Calculated properties

Calculations on VRu5 (Cmmm) with MACE-MPA-0 (machine-learned potential) yield a bulk modulus of 285 GPa.